| Formula | Space group | Method | Result |
|---|---|---|---|
| ordered Hf<sub>0.5</sub>Zr<sub>0.25</sub>Ti<sub>0.25</sub>H | Cmmm | r2SCAN meta-GGA | enthalpy of formation -0.4 eV/atom |
| norsethite BaMg(CO<sub>3</sub>)<sub>2</sub> | R-3m | G0W0 with spin-orbit coupling | calculated E<sub>g</sub> 7.7 eV |